1. YPd [Cmcm]: HSE06 lowest optical phonon frequency at Γ (imaginary shown as negative) 91.90 cm⁻¹
2. Cd2 Hg1 Mg1 S4 [No. 25]: HSE06 lowest optical phonon frequency at Γ (imaginary shown as negative) 35.25 cm⁻¹
3. ordered HgSe₀.₂₅Te₀.₇₅ [No. 156]: MACE-MPA-0 (machine-learned potential) lowest optical phonon frequency at Γ (imaginary shown as negative) 19.93 cm⁻¹
4. Cu2 Ge1 Hg1 Se2 Te2 [No. 42], ε_biax = +1.6% in the (010) plane: PBEsol lowest optical phonon frequency at Γ (imaginary shown as negative) 30.18 cm⁻¹
5. Sc2ZnSnO6 [R3], -2% uniaxial strain along [0001]: PBEsol lowest optical phonon frequency at Γ (imaginary shown as negative) 120.2 cm⁻¹, relative permittivity εr (electronic contribution, averaged over directions) 4.762, isotropically averaged refractive index n(λ → ∞) 2.182, extraordinary minus ordinary refractive index -0.080
6. Heusler MnFe₂Si, +3.6% shear, axes [110] and [001]: MACE-MPA-0 (machine-learned potential) lowest optical phonon frequency at Γ (imaginary shown as negative) 188.4 cm⁻¹
7. Cl5 Cr1 Na2 O1 [No. 8]: HSE06 lowest optical phonon frequency at Γ (imaginary shown as negative) 17.36 cm⁻¹
8. Al1 Pt2 Ta1 [No. 25]: PET-OMAD-S (machine-learned potential) lowest optical phonon frequency at Γ (imaginary shown as negative) 62.83 cm⁻¹
9. Au1 In1 Ni1 Pd1 [No. 47]: PET-OMat-S (machine-learned potential) lowest optical phonon frequency at Γ (imaginary shown as negative) 80.54 cm⁻¹
10. ZnWO4 [P2/c]: MACE-MPA-0+D3(BJ) (machine-learned potential) lowest optical phonon frequency at Γ (imaginary shown as negative) 99.45 cm⁻¹
11. Ge1 Li1 Nb1 Os1 [No. 216]: LDA lowest optical phonon frequency at Γ (imaginary shown as negative) 188.4 cm⁻¹
12. ordered Sn₀.₁₂₅Si₀.₈₇₅ [No. 121], at a pressure of 1 GPa: r2SCAN lowest optical phonon frequency at Γ (imaginary shown as negative) 115.7 cm⁻¹, orientation-averaged phonon thermal conductivity at 300 K 42.95 W/(m K), lattice thermal conductivity κ⊥ (normal to c) at 300 K 45.19 W/(m K), κL,c(300 K) 38.48 W/(m K), isotropic average of the lattice thermal conductivity tensor at 300 K in the absence of isotopic disorder 46.95 W/(m K)
13. Ru2NiAl3 [P-3m1]: HSE12s lowest optical phonon frequency at Γ (imaginary shown as negative) 209.3 cm⁻¹
14. O6 Sc1 Ta1 Zr1 [No. 102], ε_biax = +1.2% in the (001) plane: PBEsol lowest optical phonon frequency at Γ (imaginary shown as negative) 59.82 cm⁻¹
15. Sc3Ni2Zn [P4/mmm], +2.4% biaxial strain in the (100) plane, other dimensions held: PBEsol lowest optical phonon frequency at Γ (imaginary shown as negative) 87.73 cm⁻¹
16. Cd1 S1 [No. 160], ε_biax = +2.25% in the (0001) plane: PBEsol lowest optical phonon frequency at Γ (imaginary shown as negative) 30.73 cm⁻¹
17. alpha-Zn2V2O7 [C2/c], -1.5% uniaxial strain along [001]: r2SCAN lowest optical phonon frequency at Γ (imaginary shown as negative) 71.16 cm⁻¹, relative permittivity εr (electronic contribution, averaged over directions) 4.155, isotropically averaged refractive index n(λ → ∞) 2.038
18. Ga1 In2 N4 Sc1 [No. 8], ε_biax = -2% in the (100) plane: HSE06 lowest optical phonon frequency at Γ (imaginary shown as negative) 125.7 cm⁻¹
19. Ag1 Cu2 Se4 V1 [No. 111]: HSE06 lowest optical phonon frequency at Γ (imaginary shown as negative) 51.64 cm⁻¹
20. lonsdaleite-type Sn: WC lowest optical phonon frequency at Γ (imaginary shown as negative) 26.22 cm⁻¹
21. B3 N2 P1 [No. 119]: PBEsol lowest optical phonon frequency at Γ (imaginary shown as negative) 348.6 cm⁻¹, relative permittivity εr (electronic contribution, averaged over directions) 8.071, orientation-averaged phonon thermal conductivity at 300 K 196.3 W/(m K), lattice thermal conductivity κ⊥ (normal to c) at 300 K 223.3 W/(m K), isotropic average of the lattice thermal conductivity tensor at 300 K in the absence of isotopic disorder 215.9 W/(m K), isotropically averaged refractive index n(λ → ∞) 2.841
22. O2 Pb1 [No. 12], uniaxially strained by +3% along [010]: PET-OMat-S (machine-learned potential) lowest optical phonon frequency at Γ (imaginary shown as negative) 72.12 cm⁻¹
23. Ti6InPb [Pm-3]: N12 lowest optical phonon frequency at Γ (imaginary shown as negative) 71.79 cm⁻¹
24. MgGeP2O8 [C2/m]: r2SCAN lowest optical phonon frequency at Γ (imaginary shown as negative) 157.7 cm⁻¹, orientation-averaged phonon thermal conductivity at 300 K 10.27 W/(m K), isotropic average of the lattice thermal conductivity tensor at 300 K in the absence of isotopic disorder 10.42 W/(m K)
25. Ca1 La2 O6 Ti1 [No. 148]: HSE06 lowest optical phonon frequency at Γ (imaginary shown as negative) 66.58 cm⁻¹
26. La1 Mg4 Zn3 [No. 123]: PET-MAD-S 1.6 (machine-learned potential) lowest optical phonon frequency at Γ (imaginary shown as negative) 69.18 cm⁻¹
27. Ge4S3Se [P4/mmm]: PBEsol lowest optical phonon frequency at Γ (imaginary shown as negative) -101.2 cm⁻¹
28. Mo1 Pd4 [No. 166], ε_biax = +0.75% in the (0001) plane: r2SCAN lowest optical phonon frequency at Γ (imaginary shown as negative) 54.95 cm⁻¹
29. D03 Fe₃Ga: r2SCAN (remark: doubtful) lowest optical phonon frequency at Γ (imaginary shown as negative) 165.7 cm⁻¹
30. SrMgZnAl [F-43m], at 1.5 GPa: r2SCAN lowest optical phonon frequency at Γ (imaginary shown as negative) 107.1 cm⁻¹
31. Ca2AuMg [P4/mmm]: HISS+SOC lowest optical phonon frequency at Γ (imaginary shown as negative) 25.24 cm⁻¹
32. Al1 B2 [No. 191], uniaxially strained by -1.2% along [11-20]: r2SCAN lowest optical phonon frequency at Γ (imaginary shown as negative) 301.5 cm⁻¹